[DFT (r2SCAN)] cubic CoSi2 (cobalt disilicide) in Fm-3m, interstitial Ni: relaxation volume in a 192-site supercell = 4.1 Å3, shortest defect–Si distance = 2.44 Å, Q_Bader(Ni), defect atom = -0.11 e